DFT results

[r2SCAN+rVV10] Ba2ZrS4 (Pnma, #62): electron m* (∥ a) = 0.51 m₀, conduction-band effective mass along c = 0.66 m₀, electron m* (∥ b) = 0.71 m₀